Simulation summary

Task: estimate the r²SCAN result for LiRhH in P4/mmm, No. 123.
Answer: formation energy per atom -0.23 eV atom⁻¹

Task: estimate the r²SCAN result for KSrNbTcO6 in F-43m.
Answer: formation energy per atom -2.60 eV atom⁻¹